When an O atom (bonded to 2 In and 1 Zn; 3.95 Å from the defect) at an O vacancy holding one H (charge -1; as H on metal; the missing O was bonded to 1 In, 1 Ga and 1 Zn; nearest metals In at 2.2 Å, In at 2.6 Å, Ga at 3.3 Å, Zn at 3.6 Å and Ga at 3.8 Å) in amorphous In-Ga-Zn oxide (In:Ga:Zn = 2:1:1) is calculated with r²SCAN (remark: not checked against measurements; a learned potential made the glass; it may ionize in a larger cell; metals trap two of the electrons, and in HSE06 such forms are almost never as stable as charge +1; includes a lasting rearrangement of the glass; without the cell's charged background, about 0.2 eV higher per unit of positive charge; with the core hole its sign may differ), the initial-state O 1s binding-energy shift (relative to its element's mean in the defect-free film) is -0.20 eV and the initial-state O 1s binding-energy shift (relative to the same atom without the defect) is 0.02 eV.